PBE gives TaMo (space group Pm-3m) (on the lattice of WMo) a ν_H of 0.342, a polycrystalline longitudinal sound velocity of 5.387 km s⁻¹, a polycrystalline transverse sound velocity of 2.641 km s⁻¹ and a Debye temperature from elastic constants of 350.5 K.

PBEsol on HSE06 bands with spin–orbit coupling gives ZnTe (space group F-43m) a 300 K electron mobility averaged over x, y and z of 1432 cm² V⁻¹ s⁻¹, a mean electron mobility in the plane of strain at 300 K of 1432 cm² V⁻¹ s⁻¹, an out-of-plane component of the electron mobility μ_n under in-plane strain (300 K) of 1432 cm² V⁻¹ s⁻¹, an isotropically averaged hole mobility (T = 300 K) of 167.1 cm² V⁻¹ s⁻¹, a μ_p (∥ strained plane, avg., 300 K) of 167.1 cm² V⁻¹ s⁻¹ and a hole mobility μ_⊥ at 300 K (perpendicular to the strain plane) of 167.1 cm² V⁻¹ s⁻¹. Experiment gives ZnTe (F-43m) an electron mobility of 340 cm²/(V s) (sphalerite, 298 K) and a hole mobility of 100 cm²/(V s) (zinc blende, approximate).

PBEsol on HSE06 bands with spin–orbit coupling gives cubic HfPtSi (space group F-43m) ((001) biaxial strain, ε = +2.4%) a 300 K electron mobility averaged over x, y and z of 51.53 cm² V⁻¹ s⁻¹, a mean electron mobility in the plane of strain at 300 K of 63.03 cm² V⁻¹ s⁻¹, an out-of-plane component of the electron mobility μ_n under in-plane strain (300 K) of 28.53 cm² V⁻¹ s⁻¹, an isotropically averaged hole mobility (T = 300 K) of 248.3 cm² V⁻¹ s⁻¹, a μ_p (∥ strained plane, avg., 300 K) of 233.1 cm² V⁻¹ s⁻¹ and a hole mobility μ_⊥ at 300 K (perpendicular to the strain plane) of 278.9 cm² V⁻¹ s⁻¹.

HSE06@PBE predicts that antifluorite dipotassium telluride (at a pressure of 3 GPa) has a calculated band-gap energy of 3.33 eV.

SevenNet-0 (machine-learned potential) predicts that orthorhombic W2CoNi (space group Pmmm) (remark: without LO-TO splitting) has a highest optical phonon frequency at Γ of 232 1/cm.

PET-MAD-S 1.6+D3(BJ) (machine-learned potential) gives zinc-blende cadmium(II) telluride (+1% equibiaxial strain in (001), other strain components zero) a strain energy per atom of 1.729 meV/atom and a mean in-plane stress (negative in compression) of 0.772 GPa.

WC predicts that CsAu3S2 (space group P-3m1) has a calculated minimum vertical band gap of 2.196 eV.

vdW-DF2 gives rhombohedral Pb2NH (space group R-3m) (remark: without LO-TO splitting) a highest optical phonon frequency at Γ of 397 1/cm.